In experiments on SnSe (Pnma), the transverse speed of sound is 1250 m/s (ultrasonic pulse echo). In experiments on SnSe (orthorhombic, Pnma), the Debye temperature is 210 K (80 K). In experiments on SnSe (α, Pnma), the longitudinal speed of sound is 2717 m/s. NaCl-type tin(II) selenide was studied in WC, where its polycrystalline longitudinal sound velocity equals 3.955 km s⁻¹, its isotropic aggregate VS equals 2.250 km s⁻¹ and its θD^el equals 250.1 K.
Within DFT-PBEsol, HfTiSiGe in Pmm2 (remark: doubtful: it includes the strain energy of another functional's geometry) is found to have a heat of formation of -0.52 eV/atom.
Within DFT-PBEsol, PtPdCo2Si4 in Pm (remark: doubtful: it includes the strain energy of another functional's geometry) is found to have a heat of formation of -0.59 eV/atom.
Hg5Se4Te in I-4m2 (-3% uniaxial strain along [001]) was studied in PET-OMat-S (machine-learned potential), where its V/N equals 31.8 Å³ per atom.
Within DFT-PBE, CsSrI3 in Pm-3m is found to have an ε∞ (isotropic average) of 3.090, a zero-frequency electronic refractive index (directional average) of 1.758 and a birefringence n∥ − n⊥ relative to the optic axis of 0.000.
Within DFT (LDA), Zr2SeTe3 in P3m1 (-0.5% biaxial strain in the (0001) plane) is found to have a strain energy of 0.524 meV atom⁻¹ and a direction-averaged in-plane stress σip (positive for tension) of -0.623 GPa.
Within DFT-PBE, monoclinic ordered Sn0.5Ge0.25Si0.25O2 in C2 is found to have a V/N of 17.1 Å³ per atom.
Within MACE-MPA-0 (machine-learned potential), In4PAs2Sb in Cm (-1.5% biaxial strain in the (001) plane) is found to have a V/N of 29.9 Å³ per atom.